Computed values

formula & case & method & remark & a lattice parameter [Å] & lattice parameter c [Å] \\
\hline
layered hexagonal AlN alloyed with Mg and Zr (8.33% and 8.33% of the cation sublattice, respectively), flat layers imposed & lattice-matched in plane to wurtzite (0001), biaxially strained by -2%, one SQS supercell (Al$_{40}$Mg$_{4}$Zr$_{4}$N$_{48}$) & r2SCAN meta-GGA & not checked against measurements & 3.114 & 4.651 \\